Computed values

Crystal	Space group	Functional	Formation energy from the elements [eV per atom]
Li7W5O16	P1	r2SCAN+U	-2.23
InAsS3	Cmc21	optB86b-vdW	-0.38
CaInI3	Cmcm	HSEsol	-1.26
AgPb27Ti2O33	P1	r2SCAN+rVV10	-1.36